DFT results

AgCeCl$_6$Fr$_2$ in Fm-3m, cubic by r2SCAN+U => heat of formation -2.14 eV/atom
Ca$_6$Mg$_2$Rh in Fm-3m, cubic by r2SCAN meta-GGA => heat of formation -0.12 eV/atom
Au$_2$HfPt$_5$ in I4/mmm, tetragonal by r2SCAN meta-GGA => heat of formation -0.56 eV/atom
TlMnNpSe3 in P21/m by r2SCAN+rVV10 => heat of formation -1.19 eV/atom
Au$_2$Ga$_2$Mg$_3$ in Cmmm, orthorhombic by r2SCAN meta-GGA => heat of formation -0.33 eV/atom
Sc2FeRh9 in P4/mmm by r2SCAN meta-GGA => heat of formation -0.46 eV/atom
InPd$_9$Zr$_2$ in I4mm, tetragonal by r2SCAN meta-GGA => heat of formation -0.72 eV/atom
BaBr$_5$CsHg in C2/c, monoclinic by r2SCAN+rVV10 => heat of formation -1.59 eV/atom
Ir$_2$LaP$_2$ in P4/nmm, tetragonal by r2SCAN meta-GGA => heat of formation -1.13 eV/atom
tetragonal GdFe$_{2}$Ge$_{2}$ in I4/mmm by r2SCAN meta-GGA => heat of formation -0.45 eV/atom
FISeTl$_4$ in P2$_1$/m, monoclinic by r2SCAN+rVV10 => heat of formation -0.90 eV/atom
Cl$_8$InPuTl$_2$ in P2/m, monoclinic by r2SCAN+rVV10 => heat of formation -1.67 eV/atom
P$_2$Sc$_3$Te in P6$_3$/mmc, hexagonal by r2SCAN meta-GGA => heat of formation -1.66 eV/atom
MgInSi in P21/m by r2SCAN meta-GGA => heat of formation -0.03 eV/atom
half-Heusler BiNdPd by r2SCAN+rVV10 => heat of formation -1.07 eV/atom
C$_{20}$H$_{28}$N$_2$O$_{10}$ in P-1, triclinic by r2SCAN+rVV10 => heat of formation -0.47 eV/atom
AcFeO$_3$ in Imma, orthorhombic by r2SCAN+U => heat of formation -2.85 eV/atom
Ag$_3$HfSe$_8$Y$_3$ in R-3m, rhombohedral by r2SCAN+rVV10 => heat of formation -1.40 eV/atom
Pb$_4$S$_5$Sr in Immm, orthorhombic by r2SCAN+rVV10 => heat of formation -1.03 eV/atom
La3PdAg2 in Cmmm by r2SCAN meta-GGA => heat of formation -0.43 eV/atom
CoF$_6$Re in R-3, rhombohedral by r2SCAN+U => heat of formation -2.35 eV/atom
CrH$_{16}$C$_8$O$_2$Br$_2$ in P-1, triclinic by r2SCAN+rVV10 => heat of formation -0.35 eV/atom
Al$_3$CaPd$_3$Y$_2$ in Amm2, orthorhombic by r2SCAN meta-GGA => heat of formation -0.83 eV/atom
Al$_3$Ga$_6$Mg in P2$_1$/m, monoclinic by r2SCAN meta-GGA => heat of formation 0.06 eV/atom